First-principles data

formula & symmetry & system & theory & total energy minus that of the P1 configuration in which 67% of pairs are unlike [meV/atom] \\
\hline
MgIn2SeSTe2 & Cm & - & MACE-MPA-0+D3(BJ) (machine-learned potential) & 3.041 \\
CuAgAl2S2Te2 & P1 & P1 order with 58% unlike pairs & r²SCAN & 16.55 \\
HfZr2S5Te & P1 & P1 order with 56% unlike pairs & rev-vdW-DF2 & 0.061 \\